β-NaS, +2% biaxial strain in the (0001) plane by DFT (PBEsol) => energy difference ΔE with respect to the unstrained lattice 3.837 meV per atom, mean in-plane stress (negative in compression) 1.371 GPa
MgSnO2 (Imma, no. 74), +3% biaxial strain in the (001) plane by vdW-DF-C09 => energy difference ΔE with respect to the unstrained lattice 17.27 meV per atom, mean in-plane stress (negative in compression) 5.597 GPa
Sn2LaKO6 (P4/mmm, no. 123), +3% biaxial strain in the (001) plane, other dimensions held by DFT (r2SCAN) => energy difference ΔE with respect to the unstrained lattice 25.89 meV per atom, mean in-plane stress (negative in compression) 9.916 GPa
PbSnBa2O6 (P4/mmm, no. 123), -3% biaxial strain in the (100) plane, other dimensions held by PET-MAD-S 1.6 (machine-learned potential) => energy difference ΔE with respect to the unstrained lattice 30.76 meV per atom, mean in-plane stress (negative in compression) -11.88 GPa
SnS2, atomically thin sheet, +0.75% biaxial strain in its plane by PET-OMat-S (machine-learned potential) => energy difference ΔE with respect to the unstrained lattice 1.179 meV per atom, average in-plane stress (tensile positive) 0.623 N/m
rock-salt PbSe (Fm-3m, no. 225), +0.5% biaxial strain in the (111) plane by DFT (LDA) => energy difference ΔE with respect to the unstrained lattice 0.285 meV per atom, mean in-plane stress (negative in compression) 0.381 GPa
rock-salt TiN (Fm-3m, no. 225), +2% biaxial strain in the (001) plane, other dimensions held by GFN1-xTB (tight binding) => energy difference ΔE with respect to the unstrained lattice 13.04 meV per atom, mean in-plane stress (negative in compression) 9.666 GPa
CdKSb (P4/nmm, no. 129), -1.5% uniaxial strain along [110] by SevenNet-0+D3(BJ) (machine-learned potential) => energy difference ΔE with respect to the unstrained lattice 0.444 meV per atom, longitudinal stress in uniaxial tension (+) or compression (−) -0.310 GPa
ordered Cd0.25Hg0.25Zn0.5S (P3m1, no. 156), -2% biaxial strain in the (0001) plane by DFT (PBE) => energy difference ΔE with respect to the unstrained lattice 6.287 meV per atom, mean in-plane stress (negative in compression) -2.110 GPa
ordered W0.5Mo0.5O3 (P2_1, no. 4), +1.6% biaxial strain in the (001) plane by WC => energy difference ΔE with respect to the unstrained lattice 1.349 meV per atom, mean in-plane stress (negative in compression) 1.424 GPa
Al7CuRu8 (I4/mmm, no. 139), +1.5% biaxial strain in the (001) plane by PET-OMat-S (machine-learned potential) => energy difference ΔE with respect to the unstrained lattice 4.943 meV per atom, mean in-plane stress (negative in compression) 3.875 GPa
AlGa5As6 (P3m1, no. 156), +1.6% uniaxial strain along [1-100] by GFN1-xTB (tight binding) => energy difference ΔE with respect to the unstrained lattice 1.338 meV per atom, longitudinal stress in uniaxial tension (+) or compression (−) 1.190 GPa
ordered Al0.25In0.25Ga0.5As (P-4m2, no. 115), -0.75% uniaxial strain along [110] by MACE-MPA-0 (machine-learned potential) => energy difference ΔE with respect to the unstrained lattice 0.177 meV per atom, longitudinal stress in uniaxial tension (+) or compression (−) -0.304 GPa
ordered In0.5Ga0.5Se0.5Te0.5 (Fmmm, no. 69), +2.25% biaxial strain in the (001) plane, other dimensions held by DFT (r2SCAN) => energy difference ΔE with respect to the unstrained lattice 5.625 meV per atom, mean in-plane stress (negative in compression) 1.407 GPa
Si7C (Amm2, no. 38), -2.4% biaxial strain in the (001) plane by PET-OMat-S (machine-learned potential) => energy difference ΔE with respect to the unstrained lattice 10.85 meV per atom, mean in-plane stress (negative in compression) -4.194 GPa
WTiGe (P-62m, no. 189), +1% biaxial strain in the (11-20) plane, other dimensions held by MACE-MPA-0 (machine-learned potential) => energy difference ΔE with respect to the unstrained lattice 4.108 meV per atom, mean in-plane stress (negative in compression) 4.050 GPa